{"compound": "Zr3MoVRuSi3", "space_group": "Pm", "method": "PET-OMat-S (machine-learned potential)", "VRH shear modulus G [GPa]": 82.27, "Young's modulus (Voigt–Reuss–Hill average) [GPa]": 211.6, "highest phonon frequency at q = 0 for the cell used in the calculation [cm^-1]": 392.1, "E_mix (ref. Zr3MoRu2Si3 and Zr3MoV2Si3, both Amm2) [meV per atom]": 6.141, "VRH Poisson's ratio": 0.286, "longitudinal sound speed in the polycrystalline material [km/s]": 6.349}
{"compound": "CsRbH2BrCl3", "space_group": "C2", "method": "PET-OMat-S (machine-learned potential)", "VRH shear modulus G [GPa]": 4.79, "Young's modulus (Voigt–Reuss–Hill average) [GPa]": 12.43, "highest phonon frequency at q = 0 for the cell used in the calculation [cm^-1]": 1296, "E_mix (ref. CsRbH2Cl4 and CsRbH2Br4, both I422) [meV per atom]": -0.944, "VRH Poisson's ratio": 0.298, "longitudinal sound speed in the polycrystalline material [km/s]": 2.487}
{"compound": "Y8Si3Ge5O28", "space_group": "P1", "method": "DFT-HSE06", "VRH shear modulus G [GPa]": 65.01, "Young's modulus (Voigt–Reuss–Hill average) [GPa]": 170.2, "E_mix (ref. Y2Ge2O7 and Y2Si2O7, both P43212) [meV per atom]": 1.747, "VRH Poisson's ratio": 0.309, "longitudinal sound speed in the polycrystalline material [km/s]": 7.031, "polycrystalline shear wave velocity [km/s]": 3.693}
{"compound": "Rb2Cu2HfTe4", "space_group": "C2/m", "method": "PET-MAD-S 1.6 (machine-learned potential)", "VRH shear modulus G [GPa]": 19.38, "Young's modulus (Voigt–Reuss–Hill average) [GPa]": 48.67, "VRH Poisson's ratio": 0.256}
{"compound": "Ba2MgS2I2", "space_group": "I4/mmm", "method": "PET-MAD-S 1.6 (machine-learned potential)", "VRH shear modulus G [GPa]": 18.88, "Young's modulus (Voigt–Reuss–Hill average) [GPa]": 47.55, "elastic stiffness c11 [GPa]": 69.30, "elastic stiffness c12 [GPa]": 28.52, "elastic stiffness c13 [GPa]": 15.26, "elastic stiffness c33 [GPa]": 48.15}
{"compound": "KRbCdCl2Br2", "space_group": "Cmcm", "method": "PET-OMAD-S+D3(BJ) (machine-learned potential)", "VRH shear modulus G [GPa]": 7.43, "Young's modulus (Voigt–Reuss–Hill average) [GPa]": 20.19, "highest phonon frequency at q = 0 for the cell used in the calculation [cm^-1]": 292.8, "E_mix (ref. Rb2CdCl2Br2 and K2CdCl2Br2, both I4/mmm) [meV per atom]": 1.152, "VRH Poisson's ratio": 0.359, "longitudinal sound speed in the polycrystalline material [km/s]": 3.036}
{"compound": "Ga3AlSb3As", "space_group": "Amm2", "method": "MACE-MPA-0 (machine-learned potential)", "VRH shear modulus G [GPa]": 26.02, "Young's modulus (Voigt–Reuss–Hill average) [GPa]": 66.68, "highest phonon frequency at q = 0 for the cell used in the calculation [cm^-1]": 303.5, "E_mix (ref. Ga3AlSb4 and Ga3AlAs4, both Amm2) [meV per atom]": 31.28, "VRH Poisson's ratio": 0.282, "empirical-model Hv [GPa]": 3.928}
{"compound": "BaAu2SnSe4", "space_group": "I222", "method": "PET-OMat-S (machine-learned potential)", "VRH shear modulus G [GPa]": 7.99, "Young's modulus (Voigt–Reuss–Hill average) [GPa]": 21.65, "highest phonon frequency at q = 0 for the cell used in the calculation [cm^-1]": 218.1, "VRH Poisson's ratio": 0.355, "longitudinal sound speed in the polycrystalline material [km/s]": 2.327, "polycrystalline shear wave velocity [km/s]": 1.104}
{"compound": "Au9CuAg2", "space_group": "Cmmm", "method": "EAM (force field)", "VRH shear modulus G [GPa]": 32.28, "Young's modulus (Voigt–Reuss–Hill average) [GPa]": 90.57, "highest phonon frequency at q = 0 for the cell used in the calculation [cm^-1]": 152.3, "E_mix (ref. Au3Cu and Au3Ag, both P4/mmm) [meV per atom]": 7.090, "VRH Poisson's ratio": 0.403, "longitudinal sound speed in the polycrystalline material [km/s]": 3.397}
{"compound": "Zr3Hf3Ge2P", "space_group": "P-62m", "method": "PET-OMAD-S (machine-learned potential)", "VRH shear modulus G [GPa]": 73.89, "Young's modulus (Voigt–Reuss–Hill average) [GPa]": 185.8, "elastic stiffness c11 [GPa]": 228.8, "elastic stiffness c12 [GPa]": 78.63, "elastic stiffness c13 [GPa]": 87.24, "elastic stiffness c33 [GPa]": 186.5}
{"compound": "Ag2CdHg3Al2S8", "space_group": "C2", "method": "PET-OMat-S (machine-learned potential)", "VRH shear modulus G [GPa]": 12.52, "Young's modulus (Voigt–Reuss–Hill average) [GPa]": 34.41, "highest phonon frequency at q = 0 for the cell used in the calculation [cm^-1]": 395.4, "E_mix (ref. AgCd2AlS4 and AgHg2AlS4, both Ama2) [meV per atom]": -1.486, "VRH Poisson's ratio": 0.374, "longitudinal sound speed in the polycrystalline material [km/s]": 3.432}
{"compound": "W2Rh9Zn", "space_group": "P4/mmm", "method": "PET-OMAD-S (machine-learned potential)", "VRH shear modulus G [GPa]": 144.1, "Young's modulus (Voigt–Reuss–Hill average) [GPa]": 365.6, "elastic stiffness c11 [GPa]": 416.7, "elastic stiffness c12 [GPa]": 188.9, "elastic stiffness c13 [GPa]": 194.3, "elastic stiffness c33 [GPa]": 386.2}
{"compound": "Co3NiGe8", "space_group": "C2", "method": "PET-OMat-S (machine-learned potential)", "VRH shear modulus G [GPa]": 56.51, "Young's modulus (Voigt–Reuss–Hill average) [GPa]": 146.4, "VRH Poisson's ratio": 0.295, "longitudinal sound speed in the polycrystalline material [km/s]": 5.041, "polycrystalline shear wave velocity [km/s]": 2.717, "elastic-constant Debye temperature T_D [K]": 368.1}
{"compound": "Mn2Te3", "space_group": "P63/mcm", "method": "MACE-MPA-0 (machine-learned potential)", "VRH shear modulus G [GPa]": 23.44, "Young's modulus (Voigt–Reuss–Hill average) [GPa]": 58.04, "elastic stiffness c11 [GPa]": 67.95, "elastic stiffness c12 [GPa]": 19.99, "elastic stiffness c13 [GPa]": 25.20, "elastic stiffness c33 [GPa]": 56.16}
{"compound": "Rb6TeSF2", "space_group": "Fm-3m", "method": "PET-MAD-S 1.6+D3(BJ) (machine-learned potential)", "VRH shear modulus G [GPa]": 13.13, "Young's modulus (Voigt–Reuss–Hill average) [GPa]": 33.23, "highest phonon frequency at q = 0 for the cell used in the calculation [cm^-1]": 247.6, "VRH Poisson's ratio": 0.266, "longitudinal sound speed in the polycrystalline material [km/s]": 3.284, "polycrystalline shear wave velocity [km/s]": 1.855}
{"compound": "ScHfIrCo", "space_group": "F-43m", "method": "PET-OMat-S (machine-learned potential)", "VRH shear modulus G [GPa]": 69.97, "Young's modulus (Voigt–Reuss–Hill average) [GPa]": 182.5, "elastic stiffness c11 [GPa]": 242.6, "elastic stiffness c12 [GPa]": 111.5, "elastic stiffness c44 [GPa]": 73.10, "VRH Poisson's ratio": 0.304}
{"compound": "Sc4Zr3TiCo8", "space_group": "Pm-3m", "method": "DFT-PBEsol", "VRH shear modulus G [GPa]": 63.38, "Young's modulus (Voigt–Reuss–Hill average) [GPa]": 166.0, "highest phonon frequency at q = 0 for the cell used in the calculation [cm^-1]": 303.3, "E_mix (ref. ScTiCo2 and ScZrCo2, both Fm-3m) [meV per atom]": 6.074, "VRH Poisson's ratio": 0.310, "longitudinal sound speed in the polycrystalline material [km/s]": 5.772}
{"compound": "Ba4Pb2Bi5", "space_group": "P2/m", "method": "PET-OMat-S (machine-learned potential)", "VRH shear modulus G [GPa]": 11.52, "Young's modulus (Voigt–Reuss–Hill average) [GPa]": 30.45, "highest phonon frequency at q = 0 for the cell used in the calculation [cm^-1]": 104.8, "VRH Poisson's ratio": 0.321, "longitudinal sound speed in the polycrystalline material [km/s]": 2.404, "polycrystalline shear wave velocity [km/s]": 1.233}
{"compound": "Cs2LiCrBr6", "space_group": "P-3m1", "method": "DFT-PBEsol", "VRH shear modulus G [GPa]": 6.35, "Young's modulus (Voigt–Reuss–Hill average) [GPa]": 16.31, "elastic stiffness c11 [GPa]": 27.27, "elastic stiffness c12 [GPa]": 8.59, "elastic stiffness c13 [GPa]": 2.78, "elastic stiffness c33 [GPa]": 30.61}
{"compound": "ordered Ag2Al0.75Ga0.25", "space_group": "Cm", "method": "PET-MAD-S 1.6 (machine-learned potential)", "VRH shear modulus G [GPa]": 18.29, "Young's modulus (Voigt–Reuss–Hill average) [GPa]": 51.11, "highest phonon frequency at q = 0 for the cell used in the calculation [cm^-1]": 233.9, "E_mix (ref. Ag2Al and Ag2Ga, both Cmmm) [meV per atom]": 3.408, "VRH Poisson's ratio": 0.397, "longitudinal sound speed in the polycrystalline material [km/s]": 3.567}
{"compound": "Ta10Nb", "space_group": "C2/m", "method": "SevenNet-l3i5 (machine-learned potential)", "VRH shear modulus G [GPa]": 19.78, "Young's modulus (Voigt–Reuss–Hill average) [GPa]": 57.41, "VRH Poisson's ratio": 0.451, "longitudinal sound speed in the polycrystalline material [km/s]": 3.755, "polycrystalline shear wave velocity [km/s]": 1.124, "elastic-constant Debye temperature T_D [K]": 144.6}
{"compound": "ordered LaAs0.5Sb0.5", "space_group": "P63/mmc", "method": "MACE-MPA-0 (machine-learned potential)", "VRH shear modulus G [GPa]": 31.31, "Young's modulus (Voigt–Reuss–Hill average) [GPa]": 77.91, "elastic stiffness c11 [GPa]": 81.15, "elastic stiffness c12 [GPa]": 29.65, "elastic stiffness c13 [GPa]": 34.03, "elastic stiffness c33 [GPa]": 103.1}
{"compound": "MnFe2Co9", "space_group": "P4/mmm", "method": "MEAM (force field)", "VRH shear modulus G [GPa]": 76.72, "Young's modulus (Voigt–Reuss–Hill average) [GPa]": 204.8, "elastic stiffness c11 [GPa]": 324.6, "elastic stiffness c12 [GPa]": 89.34, "elastic stiffness c13 [GPa]": 193.3, "elastic stiffness c33 [GPa]": 277.1}
{"compound": "MgSnPAs", "space_group": "Cc", "method": "SevenNet-0+D3(BJ) (machine-learned potential)", "VRH shear modulus G [GPa]": 17.66, "Young's modulus (Voigt–Reuss–Hill average) [GPa]": 48.03, "VRH Poisson's ratio": 0.360, "longitudinal sound speed in the polycrystalline material [km/s]": 4.489, "polycrystalline shear wave velocity [km/s]": 2.101, "elastic-constant Debye temperature T_D [K]": 238.2}